Calculated properties

When Pb2InO3F (P4/nmm) is calculated with SevenNet-0 (machine-learned potential), the volume is 16.8 Å^3/atom.